crystal; space group; functional; magnetization M [μB per atom]
corundum-type Ti₂O₃; R3̄c, no. 167; r2SCAN+rVV10; 0.00
tetragonal Rb₂Hg₃Cl₄; I4/mmm, no. 139; DFT-r2SCAN; 0.00